Relaxed structures from a DFT study of interstitial C near the interface of amorphous Al2O3 on amorphous InGaZn4O7

They can include metastable forms and reference structures, such as a clean host or a free molecule. Learned potentials proposed many of the starting structures, and made any amorphous part.

A periodic cell (Al52CGa11In11O155Zn44, charge +3, net moment 1 μB), relaxed in r2SCAN:
274
Lattice="11 0 0 0 11 0 0 0 25.5228" pbc="T T T"
O 2.124 0.27 0.094
Zn 0.424 1.211 0.104
Al 3.533 1.321 0.102
Zn 3.492 4.245 0.108
O 5.424 3.761 0.172
O 8.534 7.785 0.227
Al 10.567 4.5 0.285
Zn 10.536 7.888 0.403
Zn 5.139 8.806 0.438
Ga 6.586 0.549 0.502
O 6.978 9.779 0.632
In 7.529 5.851 0.653
O 3.248 8.784 0.7
O 3.028 5.724 1.241
Zn 8.542 2.333 1.423
O 5.971 7.234 1.425
O 10.316 1.499 1.779
O 3.8 1.89 1.779
O 7.622 3.977 2.049
O 10.743 4.417 2.072
Zn 1.224 5.811 2.056
O 0.66 7.684 2.13
O 6.744 1.371 2.154
In 7.662 8.444 2.159
In 5.595 3.191 2.313
Zn 4.423 6.538 2.333
Zn 2.293 8.772 2.411
O 8.575 6.566 2.617
Zn 10.644 10.86 2.722
O 9.417 9.375 3.018
O 1.614 10.541 2.977
Ga 2.951 0.86 3.073
Zn 0.186 2.785 3.062
O 4.758 4.921 3.351
Zn 10.294 7.594 3.501
O 3.678 7.868 3.577
Zn 6.209 0.413 3.738
In 8.721 4.764 3.679
O 6.821 9.441 3.796
O 4.327 10.884 3.845
O 1.893 2.209 3.926
O 1.743 5.364 4.178
O 5.036 2.589 4.494
In 3.226 3.802 4.473
Zn 5.106 8.823 4.545
Ga 8.618 10.077 4.598
O 10.059 3.345 4.703
O 10.324 0.172 4.789
Zn 5.737 5.689 4.826
Zn 2.375 7.147 4.771
O 0.792 8.269 4.933
Zn 1.097 10.182 4.922
O 9.634 6.356 5.091
O 7.615 0.549 5.171
O 7.306 4.644 5.272
In 0.217 4.932 5.627
Zn 4.228 0.298 5.733
O 6.286 7.285 5.717
Zn 9.372 1.662 5.785
Zn 1.169 1.72 5.997
Ga 8.078 7.078 6.009
O 8.822 8.854 5.97
O 2.283 0.18 6.098
In 6.309 3.028 6.209
O 4.261 4.898 6.213
O 4.403 9.288 6.325
O 1.704 3.569 6.374
O 3.095 6.727 6.701
In 10.625 8.079 6.665
O 5.342 1.238 6.974
C 3.538 5.574 7.011
Zn 7.035 0.135 7.061
O 8.023 2.045 7.243
O 10.802 1.532 7.436
O 0.403 6.22 7.367
Zn 2.86 9.789 7.447
Zn 5.51 8.183 7.482
O 8.627 6.989 7.814
O 1.029 9.133 7.8
Ga 1.847 3.605 8.211
O 6.11 3.944 8.2
O 3.169 5.077 8.174
Zn 1.831 7.248 8.289
O 6.739 9.641 8.278
Zn 9.765 2.807 8.49
Zn 0.241 10.908 8.481
Zn 4.299 1.19 8.592
O 5.487 6.609 8.731
Zn 7.276 5.669 8.76
O 2.706 2.184 8.898
Zn 7.078 2.448 8.932
Zn 10.2 5.735 8.927
O 3.929 10.301 8.999
O 8.766 4.439 9.204
O 0.478 4.027 9.322
In 8.292 8.631 9.283
Zn 4.773 4.654 9.38
O 9.63 10.214 9.51
O 2.609 7.55 9.944
O 5.775 1.391 9.97
O 8.694 2.085 10.086
Zn 5.72 10.277 10.093
O 10.594 7.119 10.234
O 1.245 10.947 10.163
O 7.569 7.088 10.463
Zn 5.544 7.304 10.536
Ga 8.698 0.377 10.731
In 2.915 9.597 10.727
In 2.134 1.71 10.857
O 3.968 3.564 10.962
Ga 8.506 3.724 11.081
Ga 1.211 7.229 11.102
O 7.383 10.192 11.134
O 6.684 3.966 11.302
Zn 0.486 4.42 11.286
O 4.838 8.916 11.348
Zn 10.847 9.951 11.28
Ga 5.481 2.519 11.394
O 3.546 0.45 11.747
Zn 9.078 6.987 11.711
O 9.681 4.97 11.767
O 1.284 8.84 11.989
O 9.884 0.433 12.105
O 0.817 2.697 12.103
O 5.048 6.184 12.13
Zn 3.53 5.022 12.183
O 1.681 5.764 12.157
O 9.484 8.72 12.55
Zn 6.617 5.328 12.824
O 8.53 2.679 12.872
Zn 7.797 9.604 12.991
O 5.673 1.687 13.097
Ga 10.254 1.981 13.063
Zn 4.795 7.906 13.1
Al 4.148 0.563 13.379
O 8.113 6.276 13.623
Zn 0.063 8.692 13.649
Zn 9.766 5.313 13.749
O 3.014 7.56 13.895
Ga 7.206 2.45 14.127
Zn 1.59 2.74 14.146
O 2.867 4.506 14.095
Al 1.945 6.139 14.093
O 6.446 8.383 14.113
O 3.222 1.726 14.218
O 0.196 6.794 14.2
Zn 4.435 3.208 14.268
O 4.269 10.018 14.312
O 0.231 1.279 14.386
O 10.684 3.807 14.362
O 6.25 4.088 14.369
O 7.25 10.714 14.558
O 1.284 9.688 14.805
Al 7.642 7.338 14.995
Al 2.885 8.956 14.959
Al 5.842 9.819 15.259
Al 0.385 0.037 15.541
O 7.847 1.927 15.779
O 1.717 5.937 15.916
O 9.127 7.832 15.861
O 9.736 10.442 15.939
Al 8.156 0.214 15.979
O 4.344 5.729 16.041
Al 0.095 6.79 16.023
Al 10.824 3.847 16.107
Al 5.93 4.831 16.1
O 1.57 3.27 16.223
O 4.618 3.285 16.228
Al 2.97 4.495 16.195
O 6.825 6.425 16.231
O 5.365 0.198 16.542
O 10.092 5.45 16.576
O 3.205 8.415 16.594
O 6.398 8.934 16.709
O 0.923 0.564 17.045
O 7.41 4.194 17.002
Al 9.763 9.012 16.994
O 0.363 8.237 17.056
Al 4.876 1.797 17.164
O 9.899 2.923 17.224
Al 1.644 2.016 17.519
Al 7.998 2.575 17.537
Al 3.583 6.529 17.486
Al 8.578 5.387 17.568
O 7.755 0.027 17.721
Al 6.452 7.493 17.828
Al 1.937 8.665 17.834
O 3.303 1.55 17.944
O 3.062 4.78 17.96
Al 6.099 10.265 17.992
O 6.204 2.359 18.235
O 5.072 6.562 18.488
O 7.813 6.629 18.582
O 2.441 7.219 18.642
O 9.473 9.437 18.689
O 2.214 10.053 18.833
O 1.113 2.959 18.909
O 8.829 1.911 19.069
Al 10.227 3.094 19.09
O 9.177 4.583 19.107
O 5.976 8.836 19.104
Al 8.943 0.153 19.249
O 5.09 0.159 19.312
Al 3.324 0.354 19.255
Al 2.487 4.191 19.502
Al 5.748 3.121 19.742
O 3.938 3.131 20.117
O 6.453 4.715 20.083
O 1.108 5.307 20.064
Al 5.177 5.936 20.144
O 0.706 8.408 20.123
Al 9.977 8.499 20.088
Al 8.183 5.622 20.169
O 10.662 0.249 20.287
Al 1.976 6.965 20.335
Al 1.173 10.139 20.412
O 9.342 6.979 20.516
Al 5.003 8.658 20.59
O 7.743 10.829 20.562
O 3.54 5.598 20.676
O 2.436 0.425 20.789
Al 6.088 0.356 20.864
O 10.521 3.05 20.933
O 3.264 8.35 20.982
O 5.898 2.08 21.162
O 5.761 7.174 21.284
Al 0.511 4.412 21.434
Al 10.702 1.452 21.66
O 9.489 9.188 21.672
O 5.258 10.009 21.663
Al 4.258 2.628 21.853
O 8.301 5.549 22.039
O 2.105 3.772 22.061
O 1.764 6.642 22.158
Al 8.989 7.282 22.233
Al 8.38 10.507 22.238
O 0.987 9.97 22.344
O 9.197 1.158 22.533
Al 3.199 5.321 22.507
Al 2.337 0.301 22.57
Al 2.809 8.155 22.712
O 3.941 1.152 22.779
O 4.643 4.098 22.83
O 1.028 1.557 22.929
O 6.798 0.332 23.014
O 10.717 4.821 22.983
O 7.603 7.898 23.078
Al 5.917 7.253 23.153
Al 8.884 4.556 23.324
O 4.088 6.902 23.313
O 10.38 7.494 23.341
O 7.466 3.379 23.386
Al 10.583 9.311 23.369
Al 5.033 10.586 23.395
O 3.22 9.861 23.515
Al 7.849 1.675 23.555
Al 0.755 6.352 23.74
Al 1.564 3.209 23.758
O 8.93 9.97 23.904
Al 5.963 4.194 24.031
O 2.243 5.096 24.108
O 5.745 8.912 24.116
O 1.832 7.883 24.238
O 6.393 5.876 24.277
Al 7.691 8.908 24.583
O 2.916 2.673 24.767
O 0.282 3.079 25.048
Al 2.07 9.549 25.035
O 4.974 0.407 25.133
O 8.957 4.7 25.106
O 0.244 9.605 25.081
Zn 3.148 6.831 25.185
O 7.957 1.507 25.29
O 0.268 6.07 25.488

A periodic cell (Al52CGa11In11O155Zn44, charge +2), relaxed in r2SCAN:
274
Lattice="11 0 0 0 11 0 0 0 25.5228" pbc="T T T"
O 2.12 0.312 0.002
Al 3.565 1.341 0.035
Zn 0.507 1.359 0.097
O 5.519 3.96 0.106
O 8.387 7.631 0.115
Zn 10.315 7.848 0.067
Al 10.626 4.587 0.358
Zn 5.079 8.554 0.393
Ga 6.604 0.467 0.46
In 7.362 5.674 0.497
Zn 2.153 7.025 0.527
O 6.954 9.691 0.611
O 3.23 8.867 0.792
Zn 8.546 2.358 1.372
O 2.996 5.548 1.445
O 5.968 7.057 1.467
O 10.344 1.581 1.74
O 3.915 1.877 1.697
O 7.677 4.05 1.968
O 6.736 1.381 2.088
In 7.743 8.29 2.086
In 5.61 3.195 2.173
O 10.793 4.452 2.154
O 1.138 7.544 2.262
Zn 4.438 6.367 2.489
Zn 10.754 10.879 2.537
Zn 1.369 5.597 2.618
O 8.965 6.681 2.695
Zn 2.599 8.947 2.666
O 9.518 9.434 2.792
O 1.636 10.635 3.001
Ga 3.01 0.967 3.057
Zn 0.253 2.734 3.119
Zn 10.539 7.75 3.354
Zn 6.102 0.167 3.464
O 4.758 4.671 3.465
In 8.934 4.812 3.638
O 6.936 9.384 3.621
O 3.807 7.759 3.722
O 4.245 10.76 3.687
O 2.018 2.361 3.771
Ga 8.69 10.165 4.354
O 1.887 5.399 4.527
Zn 5.391 8.503 4.589
O 10.282 0.243 4.652
O 4.772 2.268 4.794
O 10.281 3.376 4.767
In 3.261 3.711 4.795
O 7.416 3.997 4.821
Zn 6.001 5.247 4.845
O 7.474 0.546 4.922
O 0.711 8.374 4.933
Zn 2.417 7.295 5.027
Zn 1.027 10.359 4.977
O 6.561 6.999 5.164
O 9.641 6.215 5.322
Zn 4.337 0.324 5.638
O 8.772 9.002 5.822
Zn 9.78 1.665 5.869
In 6.646 2.397 5.864
In 0.308 4.844 5.863
Ga 8.132 7.216 5.959
O 2.414 0.13 6.139
O 5.238 9.567 6.162
Zn 7.003 10.423 6.489
O 1.996 3.633 6.653
In 10.589 8.034 6.714
O 5.208 4.996 6.751
O 3.009 7.608 6.86
O 5.593 1.023 7.113
Zn 1.74 1.657 7.081
O 8.322 1.99 7.125
Zn 2.604 9.522 7.363
O 0.417 6.181 7.486
O 10.901 1.58 7.613
C 6.09 4.658 7.727
Zn 4.418 6.528 7.68
O 0.698 9.383 7.742
O 8.672 7.265 7.783
O 6.215 3.454 7.947
Zn 5.314 9.284 8.112
Zn 1.966 6.881 8.392
O 7.131 10.188 8.422
Zn 9.599 2.806 8.452
Ga 2.263 3.937 8.529
Zn 4.345 1.138 8.56
Zn 7.162 1.262 8.606
O 5.703 7.504 8.642
Zn 0.103 10.944 8.695
Zn 7.383 5.881 8.762
O 3.764 10.237 8.796
O 2.752 2.167 8.853
O 3.304 5.346 9.013
Zn 10.369 5.626 9.139
O 8.833 4.466 9.184
In 8.29 8.748 9.375
O 0.694 4.084 9.488
O 9.67 10.23 9.835
O 5.705 1.345 10.026
O 8.566 1.997 10.041
O 2.464 7.715 9.979
O 1.278 0.075 10.294
O 10.554 7.132 10.324
O 7.621 7.081 10.43
Zn 5.63 7.384 10.551
In 2.861 9.643 10.689
Ga 8.697 0.434 10.97
In 2.235 1.811 10.973
Ga 8.439 3.683 10.984
Zn 5.583 10.638 11
Zn 3.523 5.263 11.087
Ga 1.148 7.303 11.195
Ga 5.457 2.63 11.327
O 6.647 4.023 11.255
O 7.397 10.207 11.35
O 3.748 3.312 11.425
Zn 0.519 4.412 11.441
O 4.774 8.937 11.387
Zn 10.905 10.071 11.493
Zn 9.075 6.948 11.746
O 3.653 0.367 11.763
O 9.647 4.898 11.761
O 4.985 6.204 11.969
O 1.786 5.798 12.108
O 1.286 8.893 12.104
O 0.785 2.668 12.21
O 9.858 0.44 12.351
O 9.499 8.64 12.664
O 8.444 2.627 12.799
Zn 6.524 5.331 12.759
O 5.69 1.649 13.041
Zn 4.747 7.838 13.093
Zn 7.896 9.559 13.144
Ga 10.202 2.079 13.209
Al 4.18 0.58 13.43
O 8.041 6.264 13.579
Zn 9.698 5.314 13.746
Zn 0.063 8.61 13.759
O 3.013 7.568 13.917
Ga 7.137 2.449 14.081
Zn 4.33 3.334 14.057
Al 2.037 6.088 14.065
O 6.381 8.339 14.119
O 3.238 1.715 14.243
Zn 1.603 2.698 14.18
O 0.239 6.67 14.226
O 6.194 4.096 14.304
O 2.719 4.434 14.255
O 4.254 10.019 14.327
O 10.454 3.737 14.387
O 0.214 1.322 14.508
O 7.219 10.671 14.588
O 1.261 9.685 14.864
Al 7.598 7.306 14.976
Al 2.874 8.971 14.966
Al 5.811 9.781 15.261
Al 0.357 0.031 15.601
O 7.803 1.921 15.733
O 9.08 7.815 15.826
O 9.702 10.419 15.94
Al 8.136 0.217 15.97
O 4.34 5.702 15.995
O 1.829 6.038 16.006
O 4.59 3.258 16.138
Al 10.72 3.756 16.112
Al 5.891 4.787 16.058
Al 0.174 6.715 16.066
Al 2.956 4.438 16.16
O 6.822 6.38 16.222
O 1.466 3.27 16.266
O 5.326 0.174 16.538
O 10.095 5.41 16.583
O 3.203 8.449 16.602
O 6.417 8.927 16.698
O 7.379 4.158 16.983
Al 9.724 8.972 16.971
O 0.853 0.543 17.13
Al 4.819 1.796 17.095
O 0.331 8.21 17.064
O 9.821 2.85 17.257
Al 3.49 6.508 17.39
Al 7.93 2.527 17.535
Al 8.532 5.375 17.536
Al 1.58 2.016 17.552
O 7.729 0.077 17.716
Al 6.411 7.477 17.793
Al 1.921 8.67 17.83
O 3.259 1.545 17.913
O 3.06 4.734 17.932
Al 6.077 10.27 17.971
O 6.139 2.34 18.199
O 5.01 6.566 18.411
O 7.769 6.615 18.563
O 2.408 7.209 18.622
O 9.44 9.442 18.665
O 2.215 10.047 18.845
O 1.062 2.959 18.946
O 8.741 1.927 19.132
Al 10.161 3.083 19.115
O 9.158 4.595 19.094
O 5.947 8.84 19.061
Al 8.921 0.163 19.248
Al 3.306 0.371 19.243
O 5.065 0.148 19.312
Al 2.481 4.203 19.485
Al 5.719 3.094 19.719
Al 5.156 5.926 20.047
O 3.911 3.095 20.08
O 6.427 4.692 20.051
O 1.099 5.317 20.065
Al 8.159 5.636 20.144
O 0.698 8.427 20.132
Al 9.972 8.519 20.061
O 10.645 0.261 20.259
Al 1.982 6.982 20.326
Al 1.163 10.159 20.402
O 9.311 7.01 20.477
Al 4.986 8.652 20.542
O 3.533 5.577 20.617
O 7.728 10.789 20.561
Al 6.072 0.334 20.841
O 2.415 0.455 20.786
O 10.48 3.037 20.966
O 3.264 8.347 20.982
O 5.867 2.054 21.148
O 5.81 7.163 21.148
Al 0.532 4.373 21.409
Al 10.705 1.428 21.672
O 9.523 9.192 21.669
O 5.261 9.981 21.655
Al 4.196 2.602 21.811
O 2.145 3.751 22.02
O 8.354 5.544 22.019
O 1.787 6.663 22.142
Al 9.001 7.288 22.199
Al 8.349 10.449 22.238
O 0.93 10.073 22.347
O 9.208 1.085 22.54
Al 3.247 5.335 22.472
Al 2.313 0.315 22.578
O 3.921 1.138 22.777
O 4.65 4.059 22.765
Al 2.934 8.065 22.76
O 7.58 7.966 22.946
O 6.801 0.293 23.021
O 1.023 1.609 22.961
O 10.774 4.829 22.962
Al 5.924 7.223 23.011
O 4.172 6.818 23.13
Al 8.955 4.549 23.301
O 10.394 7.497 23.345
Al 10.579 9.344 23.329
O 7.531 3.356 23.357
Al 5.015 10.562 23.378
Al 7.865 1.639 23.537
O 3.213 9.838 23.497
Al 0.833 6.344 23.683
Al 1.615 3.273 23.756
Al 5.998 4.189 23.883
O 8.912 9.91 23.925
O 2.243 5.083 24.064
O 6.48 5.855 24.077
O 5.709 8.841 24.1
O 1.936 7.831 24.283
Al 7.599 8.872 24.529
O 2.992 2.741 24.754
Al 2.096 9.552 25.026
O 4.996 0.407 25.078
O 0.366 3.197 25.094
O 9.038 4.721 25.088
O 0.256 9.523 25.07
O 7.963 1.473 25.271
Zn 3.523 4.433 25.499
O 0.309 6.157 25.471

A periodic cell (Al52CGa11In11O155Zn44, charge +2), relaxed in r2SCAN:
274
Lattice="11 0 0 0 11 0 0 0 25.5228" pbc="T T T"
Zn 2.511 6.738 0.014
O 2.161 0.248 0.055
Zn 0.54 1.281 0.143
Al 3.597 1.275 0.078
O 5.558 3.831 0.141
Zn 3.608 4.271 0.09
Al 10.593 4.563 0.308
O 8.553 7.667 0.308
Zn 5.025 8.713 0.291
Ga 6.649 0.441 0.471
Zn 10.536 7.887 0.477
O 7.005 9.68 0.586
In 7.393 5.75 0.653
O 3.143 8.726 0.71
O 5.875 7.249 1.261
Zn 8.68 2.174 1.412
O 2.933 5.532 1.413
O 3.983 1.796 1.738
O 10.469 1.481 1.831
O 7.848 3.815 2.042
O 6.879 1.24 2.123
O 10.711 4.462 2.119
In 5.814 3.092 2.194
Zn 4.39 6.557 2.239
O 0.694 7.649 2.212
In 7.631 8.393 2.162
Zn 1.205 5.762 2.37
Zn 2.306 8.854 2.475
O 7.848 6.38 2.838
Zn 10.698 10.824 2.79
O 5.052 4.908 3.04
O 9.455 9.31 2.983
Ga 3.064 0.894 3.097
Zn 0.329 2.758 3.131
O 1.683 10.607 3.08
O 3.735 7.888 3.517
In 8.97 4.719 3.61
Zn 6.278 0.511 3.816
O 2.148 2.396 3.758
Zn 10.535 7.822 3.779
O 6.861 9.492 3.754
O 4.406 10.933 3.918
In 3.51 3.914 4.163
O 1.857 5.352 4.227
Zn 6.272 5.894 4.221
O 5.354 2.638 4.362
Zn 5.161 8.849 4.501
Ga 8.628 10.014 4.61
O 10.319 0.117 4.793
O 10.251 3.307 4.751
Zn 2.487 7.205 4.798
O 9.911 6.252 4.933
O 0.96 8.376 5.072
Zn 1.119 10.354 5.128
O 7.692 0.506 5.224
O 7.595 4.843 5.296
O 4.471 5.152 5.604
O 6.465 7.326 5.581
In 0.421 4.854 5.729
Zn 4.342 0.287 5.821
O 9.045 8.637 5.764
Zn 9.549 1.631 5.862
Ga 8.233 6.861 5.924
In 6.455 3.205 6.125
O 2.417 0.303 6.191
O 4.424 9.289 6.295
O 3.142 6.631 6.569
C 3.985 5.651 6.669
O 1.839 3.7 6.763
In 10.755 8.066 6.839
Zn 1.584 1.794 6.922
O 5.384 1.403 6.972
Zn 7.109 0.322 7.119
O 8.08 2.163 7.214
Zn 5.754 8.31 7.297
O 0.514 6.184 7.449
Zn 2.892 9.721 7.497
O 10.771 1.52 7.554
O 0.989 9.412 7.73
O 8.784 6.993 7.764
O 6.223 4.1 8.059
O 6.875 9.745 8.218
Zn 4.714 5.188 8.422
Zn 2.2 6.736 8.36
Zn 4.311 1.284 8.594
Zn 9.821 2.828 8.629
Ga 1.991 3.851 8.623
O 5.712 6.896 8.633
Zn 0.216 10.934 8.66
Zn 7.375 5.752 8.811
Zn 7.069 2.611 8.933
O 2.63 2.157 8.952
Zn 10.225 5.716 9
O 3.957 10.383 8.996
O 8.74 4.449 9.277
In 8.33 8.665 9.314
O 3.03 5.138 9.415
O 0.366 3.995 9.455
O 9.634 10.238 9.63
O 5.78 1.471 9.943
O 2.452 7.785 9.854
O 8.645 2.091 10.115
Zn 5.694 10.317 10.087
O 1.233 0.035 10.325
O 10.521 7.155 10.251
O 7.617 7.109 10.46
Zn 5.613 7.351 10.511
In 2.901 9.657 10.741
Ga 8.647 0.401 10.797
In 2.22 1.747 11.056
Ga 1.151 7.302 11.072
O 7.345 10.174 11.128
Ga 8.457 3.715 11.157
O 6.623 3.941 11.297
O 4.822 8.908 11.312
Ga 5.459 2.481 11.448
Zn 0.456 4.428 11.423
Zn 3.477 5.128 11.419
Zn 10.854 10.053 11.463
O 3.775 3.208 11.646
O 3.593 0.36 11.817
O 9.639 4.974 11.824
Zn 9.066 6.97 11.769
O 4.988 6.179 11.992
O 1.258 8.851 12.049
O 1.704 5.815 12.098
O 9.764 0.446 12.229
O 0.748 2.687 12.185
O 9.466 8.693 12.617
Zn 6.51 5.32 12.793
O 8.459 2.682 12.883
Zn 4.746 7.869 13.044
Zn 7.78 9.586 12.996
O 5.717 1.583 13.127
Ga 10.195 2.025 13.169
Al 4.181 0.532 13.444
O 8.039 6.248 13.608
Zn 0.05 8.593 13.705
Zn 9.686 5.286 13.815
O 3.014 7.536 13.898
Zn 4.305 3.291 14.043
Ga 7.131 2.437 14.135
Al 1.994 6.087 14.071
O 6.391 8.333 14.089
Zn 1.599 2.664 14.185
O 2.708 4.434 14.228
O 0.206 6.681 14.233
O 3.237 1.663 14.294
O 6.18 4.076 14.317
O 4.255 9.967 14.333
O 0.233 1.228 14.407
O 10.503 3.707 14.398
O 7.239 10.641 14.569
O 1.26 9.626 14.845
Al 7.591 7.309 14.984
Al 2.876 8.922 14.967
Al 5.823 9.761 15.245
Al 0.369 10.987 15.563
O 7.813 1.888 15.761
O 9.075 7.797 15.849
O 9.715 10.403 15.942
Al 8.14 0.18 15.965
O 4.33 5.694 16.007
O 1.795 6.008 15.992
O 4.587 3.248 16.143
Al 10.743 3.757 16.123
Al 2.954 4.431 16.149
Al 5.881 4.772 16.058
Al 0.149 6.718 16.065
O 6.808 6.368 16.222
O 1.484 3.243 16.255
O 5.343 0.159 16.526
O 10.089 5.398 16.584
O 3.196 8.409 16.61
O 6.398 8.896 16.689
O 7.382 4.14 16.973
Al 9.728 8.963 16.98
O 0.886 0.516 17.076
Al 4.825 1.775 17.086
O 0.329 8.196 17.076
O 9.841 2.839 17.254
Al 3.498 6.489 17.411
Al 1.599 1.981 17.53
Al 7.945 2.516 17.538
Al 8.531 5.353 17.537
O 7.736 0.026 17.714
Al 6.409 7.451 17.795
Al 1.917 8.643 17.837
O 3.272 1.521 17.92
O 3.056 4.716 17.93
Al 6.08 10.243 17.963
O 6.144 2.325 18.198
O 5.007 6.554 18.442
O 7.764 6.585 18.566
O 2.394 7.177 18.628
O 9.454 9.419 18.675
O 2.202 10.025 18.849
O 1.077 2.917 18.929
O 8.761 1.895 19.118
Al 10.179 3.055 19.114
O 9.154 4.558 19.091
O 5.967 8.816 19.068
Al 8.926 0.133 19.247
Al 3.308 0.34 19.245
O 5.07 0.126 19.297
Al 2.474 4.157 19.468
Al 5.705 3.087 19.709
O 3.898 3.08 20.104
O 6.421 4.678 20.054
O 1.109 5.26 20.07
Al 8.16 5.6 20.142
Al 5.164 5.921 20.085
Al 9.973 8.486 20.069
O 0.7 8.391 20.16
O 10.655 0.232 20.27
Al 1.984 6.93 20.327
Al 1.161 10.126 20.418
O 9.318 6.968 20.469
Al 5.009 8.636 20.554
O 7.734 10.79 20.56
O 3.546 5.56 20.651
Al 6.082 0.332 20.823
O 2.426 0.413 20.797
O 10.515 3.006 20.964
O 3.276 8.317 20.967
O 5.872 2.049 21.137
O 5.814 7.155 21.206
Al 0.542 4.348 21.439
O 5.261 9.99 21.635
Al 10.725 1.4 21.682
O 9.471 9.156 21.658
Al 4.23 2.595 21.836
O 8.328 5.519 22.008
O 2.142 3.749 22.097
O 1.785 6.594 22.14
Al 8.985 7.267 22.186
Al 8.362 10.459 22.24
O 0.919 10.044 22.368
O 9.223 1.083 22.542
Al 3.251 5.314 22.508
Al 2.329 0.292 22.583
Al 2.917 8.067 22.716
O 3.935 1.132 22.797
O 4.668 4.046 22.813
O 6.809 0.312 23.006
O 1.044 1.578 22.979
O 10.749 4.809 22.983
Al 5.926 7.21 23.089
O 7.618 7.849 23.08
O 4.148 6.832 23.195
Al 8.911 4.569 23.327
O 10.372 7.473 23.298
O 7.535 3.347 23.374
Al 10.57 9.289 23.375
Al 5.052 10.555 23.362
Al 7.885 1.635 23.543
O 3.223 9.825 23.488
Al 0.733 6.347 23.645
Al 1.621 3.226 23.802
Al 6.021 4.171 23.946
O 8.92 9.902 23.917
O 5.74 8.878 24.049
O 2.296 5.085 24.137
O 6.451 5.839 24.193
O 1.846 7.865 24.171
Al 7.71 8.809 24.605
O 2.971 2.672 24.821
Al 2.062 9.526 24.99
O 5.022 0.346 25.106
O 0.341 3.137 25.114
O 8.993 4.764 25.107
O 0.247 9.533 25.1
O 8.006 1.445 25.271
O 0.344 6.118 25.463
